{"formula": "Na8SeS3", "sg": "Pm-3m", "xc": "r2SCAN", "remark": "doubtful: it includes the strain energy of another functional's geometry", "energy of mixing from Na2S and Na2Se in the Fm-3m structure [meV/atom]": 3.153}